compound; system; theory; remark; result
amorphous-phase InGaZnO₄; "In atom (neighbours O at 2.12, 2.17, 2.21, 2.32 and 2.35 Å; H at 1.87 Å; nearest metal Zn at 3.04 Å; 1.87 Å from the defect) at an O vacancy holding one H (charge 0; as H on metal; the missing O was bonded to 1 In, 1 Ga and 1 Zn; nearest metals In at 1.9 Å, Zn at 2.0 Å, Ga at 2.3 Å, In at 2.8 Å and In at 3.5 Å)"; LAK on r²SCAN geometries; "a learned potential made the glass; it may ionize in a larger cell; this form is never the stable one in HSE06"; "net s spin on the atom (in its PAW sphere) 0.022 electrons; net p spin on the atom (in its PAW sphere) 0.022 electrons; net d spin on the atom (in its PAW sphere) 0.005 electrons"
amorphous Ga2O3; "Ga atom (neighbours O at 1.87, 1.90, 1.91 and 1.94 Å; nearest metal Ga at 2.69 Å; 1.67 Å from the defect) at an O vacancy (charge +1; the missing O was bonded to 2 Ga; nearest metals Ga at 1.7 Å, Ga at 1.9 Å, Ga at 3.0 Å, Ga at 3.5 Å and Ga at 3.6 Å)"; LAK on r²SCAN geometries; "a learned potential made the glass; this form is never the stable one in HSE06"; "net s spin on the atom (in its PAW sphere) 0.006 electrons; net p spin on the atom (in its PAW sphere) 0.015 electrons; net d spin on the atom (in its PAW sphere) 0.010 electrons"
amorphous In-Ga-Zn-O (In:Ga:Zn = 1:3:2); "O atom (neighbours Ga at 1.92 Å (which has 3 O), Zn at 2.01 Å (5 O), Zn at 2.07 Å (4 O), In at 2.26 Å (6 O); 3.02 Å from the defect) at an O vacancy holding one H (charge 0; as H on metal; the missing O was bonded to 1 In, 1 Ga and 1 Zn; nearest metals Zn at 1.8 Å, Ga at 1.8 Å, In at 2.5 Å, Ga at 3.1 Å and Zn at 3.2 Å)"; LAK on r²SCAN geometries; "a learned potential made the glass; this form is never the stable one in HSE06"; "net s spin on the atom (in its PAW sphere) 0.007 electrons; net p spin on the atom (in its PAW sphere) 0.054 electrons"
amorphous In-Ga-Zn oxide (In:Ga:Zn = 1:1:4); "In atom (neighbours O at 2.08, 2.13, 2.13, 2.20 and 2.21 Å; nearest metal Zn at 3.03 Å; 3.76 Å from the defect) at interstitial H (charge 0; as H on metal; nearest metals Zn at 1.7 Å, Zn at 1.7 Å, Zn at 3.3 Å, Ga at 3.4 Å and In at 3.5 Å)"; LAK on r²SCAN geometries; "a learned potential made the glass; the structure isn't a minimum in HSE06; this form is never the stable one in HSE06"; "net s spin on the atom (in its PAW sphere) -0.002 electrons; net p spin on the atom (in its PAW sphere) -0.003 electrons; net d spin on the atom (in its PAW sphere) 0.001 electrons"
amorphous Ga-Zn oxide (Ga:Zn = 1:2); "Zn atom (neighbours O at 1.85, 1.87 and 2.05 Å; H at 1.81 Å; nearest metal Zn at 2.91 Å; 1.81 Å from the defect) at interstitial H (charge 0; as H on metal; nearest metals Zn at 1.8 Å, Zn at 1.8 Å, Zn at 2.0 Å, Zn at 2.6 Å and Ga at 2.8 Å)"; LAK on r²SCAN geometries; "a learned potential made the glass; the structure isn't a minimum in HSE06; this form is never the stable one in HSE06"; "net s spin on the atom (in its PAW sphere) -0.007 electrons; net p spin on the atom (in its PAW sphere) 0.012 electrons; net d spin on the atom (in its PAW sphere) 0.042 electrons"
indium zinc oxide (amorphous, 1 In per 2 Zn); "O atom (neighbours Zn at 2.03 Å (which has 5 O), In at 2.15 Å (6 O), Zn at 2.17 Å (5 O), In at 2.20 Å (5 O); 2.46 Å from the defect) at interstitial H (charge 0; as H on metal; nearest metals Zn at 2.2 Å, In at 2.5 Å, In at 2.6 Å, In at 2.9 Å and Zn at 3.0 Å)"; DFT-r2SCAN; "a learned potential made the glass; the structure isn't a minimum in HSE06; this form is never the stable one in HSE06"; "net s spin on the atom (in its PAW sphere) 0.002 electrons; net p spin on the atom (in its PAW sphere) 0.072 electrons"
gallium zinc oxide (amorphous, 1 Ga per 5 Zn); "H atom (neighbours Ga at 1.70 Å (which has 3 O), Ga at 1.73 Å (3 O); nearest O at 2.65 and 2.68 Å) at an O vacancy holding one H (charge 0; as H on metal; the missing O was bonded to 2 Ga and 1 Zn; nearest metals Ga at 1.9 Å, Ga at 2.0 Å, Ga at 2.5 Å, Zn at 2.5 Å and Zn at 3.1 Å)"; HSE06 on r²SCAN geometries; "a learned potential made the glass; this form is never the stable one in HSE06"; net s spin on the atom (in its PAW sphere) 0.005 electrons
gallium zinc oxide (amorphous, 5 Ga per 1 Zn); "Ga atom (neighbours O at 1.82, 1.86, 1.89 and 1.89 Å; nearest metal Ga at 3.08 Å; 3.97 Å from the defect) at an O vacancy (charge +1; the missing O was bonded to 3 Ga and 1 Zn; nearest metals Ga at 1.6 Å, Ga at 1.9 Å, Zn at 2.6 Å, Ga at 2.8 Å and Ga at 3.6 Å)"; HSE06 on r²SCAN geometries; "a learned potential made the glass; this form is never the stable one in HSE06"; "net s spin on the atom (in its PAW sphere) 0.004 electrons; net p spin on the atom (in its PAW sphere) 0.004 electrons; net d spin on the atom (in its PAW sphere) 0.001 electrons"